Computed values

crystal; case; theory; remark; result
Cu(111) (clean surface); "Cl atom (in Cl4Mo; bonded to Mo, and to Cu of the surface; one of 2 alike) of the adsorbed product of the step MoCl5 → MoCl4* + Cl*, adsorption density 1.14 nm⁻²"; PBEsol ΔSCF on r2SCAN+rVV10 geometries; "not checked against measurements; the product may have lower forms"; BE(Cl 2p3/2) + Φ(adsorbate-free surface) − BE(Cl 2p3/2, Cl bonded to H in HCl gas) -4.08 eV
the 180° domain wall on (31-40) in wurtzite MgTe; an IDB* with a kink every 3½ cells, whose step moves those kinks, at +3% biaxial strain across the polar axis; DFT (PBEsol); not checked against measurements; "domain wall formation energy (DWE) 52.7 mJ/m²; domain-wall motion barrier per unit wall area 28.1 mJ/m²; polarization change across the domain wall 79.3 μC/cm2"
H-capped silicon (100)-(2×1) surface, one H on each atom of the dimers; reaction butanal → C4H8O(H)* (in which the surface's Si-H bond parts, with what it took from the surface in brackets), lateral cell area 1.18 nm², under 10 Pa of gas; transition-state theory on HSE06-D3(BJ)//r2SCAN+rVV10; "r2SCAN+rVV10 missed its lab check on sticking probabilities; with estimated vibrations"; log10[k(250 °C)/s⁻¹] for the adsorbed precursor state reacting -0.4
cleavage of the Si–O bond by aqueous H2PO4⁻ in the SiF3-OSiH3 cluster model of SiO2; 3 additional explicit H₂O, etchant at 1 mol L⁻¹, associative reaction path; LC-ωPBE-D3(BJ)/SMD//B3LYP-D4; this method missed its lab check; "free energy of the adduct INT4 relative to the isolated reactants at 25 °C -7.7 kJ mol⁻¹; Gibbs energy change from the separated reactants to the fifth transition state (Si–O bond rupture) at 25 °C 8.4 kJ mol⁻¹; Gibbs free energy of the product complex relative to the separated reactants at 25 °C -5.8 kJ mol⁻¹"